Simulation summary

rev-vdW-DF2 predicts that F atom transfer from adsorbed PF3 to the Si-terminated Mo3Si(110) surface, leaving PF2* (remark: this method missed its lab check) has an activation barrier from the adsorbed reactant of 0.84 eV and an energy of the transition state relative to the gas-phase reactant of -0.60 eV. r2SCAN on HSE06 geometries predicts that a nearest-neighbor F_i–Sn_Si pair in quartz (O2Si) in P3_221, No. 154 (charge 0, spin 1/2, about C1 symmetry, nucleus: Sn with 4 O at 1.90 to 2.07 Å and 1 F at 2.02 Å, part of the defect, 2.07 Å from the atom with the most spin) (remark: HSE06, which gave the structure, may spread the hole too far; the isotropic part lacks core polarization) has an isotropic ¹¹⁹Sn hyperfine coupling a of 170 MHz and an axial ¹¹⁹Sn hyperfine coupling b (A∥ = a + 2b) of 8.89 MHz. DFT-r2SCAN predicts that an O atom (bonded to 3 In and 1 Ga; 3.41 Å from the defect) at an O vacancy holding two H (charge +2; as one H on metal and a hydroxyl; the missing O was bonded to 1 In, 1 Ga and 1 Zn; nearest metals Zn at 1.9 Å, In at 2.1 Å, Ga at 2.7 Å, Zn at 3.4 Å and Zn at 3.4 Å) in amorphous InGaZnO4 with a low mass density of 5.53 g cm⁻³ (remark: such values missed their lab check; a learned potential made the glass) has a quadrupole coupling C_Q of ¹⁷O of 1.91 MHz and a field-gradient asymmetry η of 0.78. HSE06-D3(BJ)//r2SCAN+rVV10 gives the etch step F2(g) → F (on a further Si and a further Si) + F (on the site's neighbour Si), with the surface's Si-Si parted (the first reaction of F2 near the C-Si back bond of (*Si)2(*SiF)CF; C in place of the reacting Si atom) on Si(100)-(2×1):F with one F per dimer atom (in-plane cell area of 1.18 nm²) (remark: r2SCAN+rVV10 missed its lab check on barriers; another bond may react more easily) an activation barrier (from the adsorbed state) of 0.12 eV, a transition-state energy (relative to the separated reactants) of 0.15 eV, a reverse barrier of 5.97 eV and an overall barrier (largest rise from any state to a later one) of 0.15 eV.